[PBEsol] Zr₂CuAl₈ (No. 123): B0 = 105 GPa
[r2SCAN] AuCu3-type LuGa₃: B0 = 77 GPa
[r2SCAN] VGe₂/SiGe(001) interface: interface energy = 1.11 J/m²
[r²SCAN+rVV10 with HSE06 band edges] Pb₂O₃(10-1)/LaYO₃(100) heterointerface: VBO (film relative to the substrate) = 0.503 eV, CBO (film relative to the substrate) = -3.86 eV
[r²SCAN+rVV10 with HSE06 band edges] orthorhombic SrZrO₃(010)/monoclinic Al₂O₃(100) heterointerface: VBO (film relative to the substrate) = -0.133 eV, CBO (film relative to the substrate) = -1.47 eV
[r²SCAN+rVV10] NaF(100)/Ca₃SiO(001) interface: interface separation energy = 0.354 J/m², shortest interfacial contact distance = 2.34 Å, dipole potential step across the interface = -1.38 eV
[r2SCAN] B2 YRh (Pm-3m): shear modulus G = 35 GPa, Young's modulus = 96 GPa
[r²SCAN with HSE06 band edges] Ti₃Ga/a-HfSiO₄ (remark: a learned potential made the glass; doubtful): ΦBp = 4.91 eV
[r²SCAN+rVV10] Ag(100)/LaLuO₃(001) interface, fit 4 (remark: this method failed a lab check: work of separation): interface separation energy = 1.05 J/m²
[PBEsol] YBe₂C₄ (No. 63): B0 = 122 GPa
[r²SCAN+rVV10 with HSE06 band edges] SrSnO₃(001) covered by ScPt(110) (remark: this method failed a lab check: a barrier's change between two metals on one substrate): ΦBn = 0.129 eV, ΦBp = 3.45 eV
[r²SCAN+rVV10] Fm-3m Cu(100) on P-6m2 WN(10-12): interface separation energy = 4.05 J/m², shortest interfacial contact distance = 2.49 Å, Φ(film) − Φ(substrate) = 0.226 eV
[r²SCAN+rVV10] 4H SiC(11-20)/AlN(11-20) interface: interface separation energy = 4.67 J/m², shortest interfacial contact distance = 1.82 Å, dipole potential step across the interface = 1.71 eV
[r²SCAN+rVV10 with HSE06 band edges] MgF₂(110)/cubic ZnS(110) heterointerface: VBO (film relative to the substrate) = -4.68 eV, CBO (film relative to the substrate) = 1.55 eV
[HSE06 + SOC] ZnₓCd₁₋ₓSe (x = 0.375)/Cd₀.₆₂₅Mg₀.₃₇₅S₀.₆₂₅Se₀.₃₇₅ heterojunction, pseudomorphic on InP(001): CBO (second layer relative to the first layer) = 0.248 eV, VBO (first layer relative to the second layer) = 0.609 eV, theoretical band gap of the first layer = 1.62 eV, theoretical band gap of the second layer = 2.47 eV
[r²SCAN+rVV10 with HSE06 band edges] GaS(0001)/GdVO₄(100) heterointerface (remark: 4f levels left out): VBO (film relative to the substrate) = 2.26 eV, CBO (film relative to the substrate) = 0.0739 eV